Calculated properties

r²SCAN gives FeMn4O8 (C2/m) a Curie Weiss temperature of -82 K.
r2SCAN with HSE06 band edges gives Mn on Sn's site in TiSn7O16 (Immm) (site 2c at 0.5 0.5 0, in the growth that favours it most) a formation energy with Fermi level in mid gap of 0.54 eV.
r²SCAN gives PdIrSc2 (P4/mmm) a quadrupole coupling size (Ir) of 195 MHz and a highest NQR line (Ir) of 97.4 MHz.
r²SCAN predicts that the Mössbauer signal from 193Ir nuclei in IrNi4Co (P-1) has a quadrupole splitting (Ir) of 0.17 mm/s, a field gradient Vzz (Ir) of 1.09 ×10²¹ V/m² and a field gradient's asymmetry (Ir) of 0.29.
r2SCAN with spin–orbit coupling predicts that hole carriers in AlMgAgF6 (P-31c) (remark: The holes are so heavy that they may hop rather than move in bands, which the calculation assumes) has a highest power factor over relaxation time (300 K) of 19 ×10¹⁰ W/(m K² s).
r2SCAN+U predicts that OsCuLi4O6 (C2) has a field gradient Vzz (Os) of -14.9 ×10²¹ V/m² and a field gradient's asymmetry (Os) of 0.11.
r²SCAN gives a neutral O vacancy in HfTiO4 (P1) (site 1a at 0.26 0.57 0.16, O-rich) a formation energy of 5.88 eV.
r2SCAN+rVV10 shifted to the HSE06 gap predicts that NaTeCl6 (C2/m) has a refractive index at long wavelengths of 2.20, an electronic permittivity of 4.87, a refractive index at 589 nm of 1.95, a birefringence at long wavelengths of 0.343, a birefringence at 589 nm of 0.294 and an onset of direct absorption at 1 per μm of 0.97 eV.
r²SCAN predicts that CeAuSn (P63/mmc) has a states at the Fermi level per eV per atom of its element (Ce 5d) of 0.40, a states at the Fermi level per eV per atom of its element (Ce 4f) of 0.14, a states at the Fermi level per eV per atom of its element (Au 5d) of 0.041, a states at the Fermi level per eV per atom of its element (Sn 5s) of 0.006 and a states at the Fermi level per eV per atom of its element (Sn 5p) of 0.093.
r2SCAN with spin–orbit coupling gives Ni3Pt2Cu2 (C2/m) an orbital moments (spins along [1 0 −0.82], Pt) of 0.077 μB and an orbital moments (spins along [1 0 −0.82], Cu) of -0.002 μB.
r2SCAN+rVV10 predicts that NpSm3Cs3S8 (R-3m) has a sizes of spin moments without 4f moments (with spin-orbit coupling, Np) of 2.78 μB.
r²SCAN gives Mo6CsSe7 (R-3) an elastic constant (C14) of 2.1 GPa.
r2SCAN shifted to the HSE06 gap gives Ag3PdF6 (Fmmm) a direct absorption at 589 nm of 39 per μm.
r²SCAN predicts that GaAuNp (P63/mmc) has a field gradient Vzz (Au) of 33.0 ×10²¹ V/m², a field gradient's asymmetry (Au) of 0.04, a quadrupole coupling size (Au) of 436 MHz and a highest NQR line (Au) of 218 MHz.
r2SCAN with HSE06 band edges predicts that Si on V's site in CaV2O6 (C2/m) (in the growth that favours it most) (remark: further charges may be stable) has a formation energy with Fermi level at valence band top (charge 0) of 2.67 eV and a formation energy with Fermi level at valence band top (charge -1) of 4.85 eV.
r2SCAN with HSE06's shift predicts that a-As30Ge15Sb13Te42 (remark: a learned potential made the glass; this method failed a lab check: Tauc gap, between like materials) has a theoretical Tauc gap of 0.646 eV.
G0W0@HSE06 gives chalcopyrite CuInS2 (I-42d) (on the r2SCAN structure) a theoretical least direct gap of 1.48 eV. When CuInS2 (I-42d) is measured, the band gap is 1.5 eV (tetragonal, direct).
r2SCAN+rVV10 predicts that Bi4PtRh3Sr2 (P-4m2) has a field gradient Vzz (Pt) of 7.13 ×10²¹ V/m² and a field gradient's asymmetry (Pt) of 0.00.
r2SCAN+rVV10 predicts that HgSrK2Cl6 (R3) has a quadrupole coupling size (Hg) of 24.2 MHz and a highest NQR line (Hg) of 12.1 MHz.
r²SCAN predicts that Ni4TiP2 (P42/mnm) has a Curie temperature of 40 K, a mean field temperature of 50 K and a Curie Weiss temperature of 50 K.
r2SCAN with spin–orbit coupling predicts that Al5MnSc (P4/mmm) has an orbital moments (spins along c, Sc) of -0.005 μB, an orbital moments (spins along c, Mn) of 0.023 μB and an orbital moments (spins along a, Mn) of 0.018 μB.
r2SCAN with spin–orbit coupling gives ScCoRh2B (P4/mmm) an orbital moments (spins along c, Rh) of 0.002 μB, an orbital moments (spins along a, Co) of 0.025 μB and an orbital moments (spins along a, Rh) of 0.002 μB.
r2SCAN+rVV10 gives C33H20 (I-4) a mean Bader charge (C) of -0.04 e and a mean Bader charge (H) of 0.07 e.
r²SCAN predicts that a neutral Ge vacancy in HfCuGe (I4/mmm) (Ge-rich) (remark: ends as Cu on Ge's site, 4.5 Å from a vacancy of Cu) has a formation energy of 2.88 eV.